SiH<sub>2</sub>Cl<sub>2</sub>* dissociation to SiH<sub>2</sub>Cl* + Cl* over Si-precovered, Si-terminated Mo<sub>3</sub>Si(110) (8.9 adatoms/nm²), 1.35 nm² cell
functional: harmonic transition-state theory on RPBE//rev-vdW-DF2
log10 of the reverse reaction rate per site in s⁻¹ at unit coverages and 300 °C: 1.7
log₁₀ of the surface reaction probability per collision from the gas phase at 300 °C: -12.4

parallel bilayer of GaSe-type AlTe in AbbA BccB stacking, sites lettered from the bottom, anions in capitals
functional: HSE06 on r2SCAN+rVV10 geometries
remark: not checked against measurements
VBM relative to the vacuum level above (at 0.12 of the way from Γ to K): -5.476 eV
VBM weight on layer 1 from the bottom: 49 %
VBM weight on layer 2 from the bottom: 51 %
CBM at M vs. vacuum (top surface): -3.477 eV
wavefunction weight on layer 1 from the bottom at the conduction band edge E<sub>c</sub>: 54 %
wavefunction weight on layer 2 from the bottom at the conduction band edge E<sub>c</sub>: 46 %

gaseous Zn(SiCl3)Cl, name: chloro(trichlorosilyl)zinc
functional: binary-encounter-Bethe (BEB) theory on G0W0 levels//ωB97X-D3(BJ)
remark: not checked against measurements
total electron impact ionisation cross-section at 12 eV: 0.226 Å²
total electron impact ionisation cross-section at 15 eV: 2.48 Å²
total electron impact ionisation cross-section at 20 eV: 7.02 Å²
total electron impact ionisation cross-section at 30 eV: 13.0 Å²
total electron impact ionisation cross-section at 50 eV: 17.8 Å²
total electron impact ionisation cross-section at 70 eV: 18.6 Å²

scission by aqueous HF<sub>2</sub>⁻ of the Ti–N bond in a Ti(OH)<sub>3</sub>-NH<sub>2</sub> cluster modeling the oxidized surface of titanium nitride, 3 further explicit waters, etchant at 1 mol/L, a path on which the metal first binds the new group
functional: ωB97M-V/C-PCM//B3LYP-D4
remark: this method missed its lab check; the change with temperature is unreliable; the metal has fewer neighbors than in many solids, so may react far more easily than its film; the metal may hold too few waters; ωB97M-V's barriers on metals are below measured ones
decadic logarithm of the Eyring–Polanyi rate per bond in s⁻¹ at 80 °C with etchant at 1 mol dm⁻³: 9.6

α-cristobalite SiO<sub>2</sub>(101) with 4.9 single Si-OH groups per nm², etch step (*O)3Si(OH) + HCl(g) + H2O(g) → (*O)3SiCl + H2O(g) + H2O(g) (HCl replacing OH, with H2O as the proton's relay), 1.63 nm² cell
functional: ωB97M-V//r2SCAN+rVV10 with a CCSD(T) cluster correction
remark: not checked against measurements; a proton is already shared or passed in the adsorbed state
pre-reaction coadsorption energy of both molecules, negative when bound: -0.95 eV

zinc-blende SiGe in No. 216, nearest-neighbor Va<sub>Ge</sub>–H<sub>i</sub> pair, an ordered alloy, net spin 1 μB at charge 0 and 0 μB at charge -1
functional: r2SCAN + one-dimensional multiphonon theory with HSE06 coupling
remark: the same atoms are lower as another defect; the spin is unsure; a lower electronic state was found; the carrier changes its orbital on the way; from an extrapolated curve; such values missed their lab check badly, and real capture can be far faster
σ<sub>n</sub>(T = 300 K) for direct multiphonon capture of an electron at a defect of charge 0: 9.6e-16 cm²

the reaction Sc(MeCp)3* + H* → Sc(MeCp)2* + MeCpH* on Sc/Si-terminated ScSi(010) (axes c < a < b), MeCpH: 1-methylcyclopentadiene
functional: optB88-vdW//rev-vdW-DF2
remark: the same calculation in rev-vdW-DF2 missed its lab check; an adsorbed state has a lower form, perhaps behind a barrier; the saddle is only one stage's, and another may be higher; DFT didn't follow the whole path
activation barrier with respect to the separately adsorbed reactants: 1.18 eV

gas-phase reaction LaCp2(vinyl) → LaCp2 + vinyl
functional: a collision-limit estimate on CCSD(T)//PBE0-D3(BJ)
remark: not checked against measurements; a large T1 diagnostic
log10(k∞,max/s⁻¹) at 200 °C: -17.4
log10(k∞,max/s⁻¹) at 300 °C: -10.9
log10(k∞,max/s⁻¹) at 400 °C: -6.4

COOH on PF<sub>3</sub>-precovered Ru(0001) (2.9 PF<sub>3</sub>/nm²), 1.02 nm² cell
functional: rev-vdW-DF2
shortest O–Ru bond length between adsorbate and surface: 2.14 Å
shortest C–Ru bond length between adsorbate and surface: 2.04 Å
maximum O–C bond distance in the adsorbate: 1.33 Å
d(O–H) in the adsorbate: 0.98 Å

Zn on Zr's site in amorphous Ru50Zr50, mean over sites
functional: RPBE on r2SCAN geometries
remark: not checked against measurements; a learned potential made the glass; only 1 site gave a value; sites were chosen for an easy hop of the host's atom
E<sub>b</sub>(solute–V_Zr), neighbouring pair, positive for attraction: -0.02 eV
hopping barrier to a neighbouring vacant Zr site: 0.24 eV

interstitial O near the interface of amorphous SiO2 on amorphous InGaZnO4, 3.7 Å into the amorphous InGaZnO4 from interface 1, bonded to 1 O at charge +2, bonded to 2 Ga + 1 In at charge -2
functional: r2SCAN meta-GGA
remark: one site in one model; a metastable level in HSE06; the glass itself may hold the carrier; the defect moves or rebonds away from this site; its depth differs with its charge; the same calculation in HSE06 missed its lab check
0/-1 trap level above the valence band edge of amorphous InGaZnO<sub>4</sub>: 1.19 eV

a-In<sub>2</sub>O<sub>3</sub>, In atom (bonded to 5 O at 2.03 to 2.32 Å), defect-free, quenched sample 7
functional: HSE06 on r2SCAN geometries
remark: such values missed their lab check, which had only other elements; a learned potential made the glass
QCC C_Q for In-115: -261 MHz

substitutional Cl on the O site in amorphous Ga-Zn-O (Ga:Zn = 1:1), at an O site originally bonded to Ga at 1.84 Å, Ga at 1.86 Å, Zn at 1.94 Å
functional: r2SCAN meta-GGA
remark: a learned potential made the glass; not checked against measurements; one site in one model; includes a lasting rearrangement of the glass
reaction energy for filling the oxygen vacancy with ½Cl<sub>2</sub> (charge state 0 → +1, Fermi level at the CBM, negative if favorable): -1.59 eV

HfZrO<sub>4</sub> in No. 7, nearest-neighbor Sc<sub>Hf</sub>–Ti<sub>Hf</sub> pair, polar orthorhombic phase, Hf and Zr in alternate (001) planes, charge 0, spin 1/2, about C1 symmetry, nucleus: Ti with 7 O at 1.86 to 2.34 Å, part of the defect, 2.16 Å from the atom with the most spin
functional: HSE06 hybrid DFT
remark: not checked against measurements; a lower, rearranged state exists
nuclear quadrupole coupling constant C<sub>Q</sub> of ⁴⁷Ti: 33.2 MHz
electric field gradient asymmetry parameter: 0.87

organosilicate glass (SiCOH) with CH3/Si = 1/3 (Si<sub>30</sub>C<sub>10</sub>O<sub>55</sub>H<sub>30</sub> model), reaction Si-CH3 + HBr → Si-Br + CH4 of one molecule with one Si-CH3 bond, at one 1.83 Å bond picked for a low transition state, with the attacked Si bonded to 3 O and 1 C, and the leaving C to 3 H and 1 Si at angles of 110°, 110° and 112° to the bond
functional: PBE0-D3(BJ) on r2SCAN+rVV10 geometries
remark: not checked against measurements; the glass is a bond-switching model
pre-reactive complex energy relative to the separated reactants (free molecule and empty glass): -0.25 eV

amorphous In-Zn-O with In:Zn = 1:5, Zn atom (bonded to 4 O; 2.35 Å from the defect) at interstitial H (charge -1; as a hydroxyl; nearest metals Zn at 2.4 Å, Zn at 2.4 Å, Zn at 2.4 Å, Zn at 2.6 Å and Zn at 2.7 Å)
functional: r2SCAN meta-GGA
remark: such values missed their lab check; a learned potential made the glass; metals trap two of the electrons, and in HSE06 such forms are almost never as stable as charge +1; includes a lasting rearrangement of the glass; the sign means little, as η is near 1
⁶⁷Zn quadrupolar coupling constant C_Q: 21.5 MHz
quadrupolar asymmetry parameter η<sub>Q</sub>: 0.90